{"compound": "Al4Si", "space_group": "I4/m", "method": "TPSS", "density of states within about 0.2 eV of the Fermi level [states/eV per atom]": 0.396}